Simulation summary

## clean m-HfO2(-111), Si atom (bonded to 3 Cl and Si) of intact adsorbed Si2Cl6, θ = 0.76 nm⁻²
PBEsol ΔSCF on r2SCAN+rVV10 geometries results
remark: its lab check passed, but had no case like this; at best metastable, as a reacted form is lower
core-level Si 2p3/2 binding energy (from the vacuum level of the adsorbate-free surface, calibrated to one measured line): 107.47 eV

## MeOH adsorbed on GaN(10-10), with one F on each top Ga and one H on each top N, adsorbed without dissociation, 1.01/nm²
HSE06-D3//r2SCAN+rVV10 results
remark: not checked against measurements
adsorption energy (negative if bound): -0.80 eV

## parallel bilayer of MgCl2 midway between AbC AbC and AbC BcA stacking, site order: bottom to top, uppercase = anion
optB86b-vdW results
remark: not checked against measurements
energy relative to AbC AbC stacking: 10.36 meV per unit cell
interlayer spacing between the facing atomic planes: 3.184 Å

## vapor-phase ligand metathesis of ReF6 with AlH(CH3)2 giving ReHF5 and Al(CH3)2F
transition-state theory with Eckart tunneling on r2SCAN-D4//ωB97X-D3(BJ) results
remark: not checked against measurements; overstated, as the saddle lies below the reactants; strong spin-orbit coupling is left out
log10 of the rate constant in cm³ molecule⁻¹ s⁻¹ (100 °C, high-pressure limit): -12.3
log10 of the rate constant in cm³ molecule⁻¹ s⁻¹ (200 °C, high-pressure limit): -12.9
log10 of the rate constant in cm³ molecule⁻¹ s⁻¹ (300 °C, high-pressure limit): -13.2
log10 of the rate constant in cm³ molecule⁻¹ s⁻¹ (400 °C, high-pressure limit): -13.4

## zinc blende InP, pair made of N substituting for P and interstitial H, charge 0, C3v symmetry, local vibrational mode: the highest of 4, mainly a stretch of N-H
HSE06 at r2SCAN's lattice results
harmonic wavenumber (64-site cell, one k-point): 3179 cm-1

## SiMe3(NHSiMe3) adsorbed on bare hexagonal La2O3(0001), adsorbed without dissociation, 0.83/nm²
RPBE-D3//r2SCAN+rVV10 results
remark: not checked against measurements
adsorption energy (negative if bound): -0.75 eV

## amorphous indium-gallium oxide (1:5 In:Ga), Ga atom (bonded to 4 O; 3.37 Å from the defect) at an O vacancy holding one H (charge +1; as H on metal; the missing O was bonded to 3 Ga; nearest metals Ga at 1.7 Å, Ga at 2.1 Å, Ga at 2.2 Å, Ga at 3.4 Å and Ga at 3.6 Å)
HSE06 on r2SCAN geometries results
remark: such values missed their lab check; a learned potential made the glass; the structure isn't a minimum in HSE06
quadrupole coupling C_Q of ⁷¹Ga: -16.8 MHz

## sapphire (Al2O3), Tc substituting for Al, net spin moment: 1 μB for charge +3, 2 μB for charge +2
r²SCAN results
remark: one charge would lose its carrier to a band; from an extrapolated curve; such values missed their lab check
relaxation energy (charge +3, from the geometry of charge +2): 0.85 eV
Huang Rhys factor (charge +3, from the geometry of charge +2): 11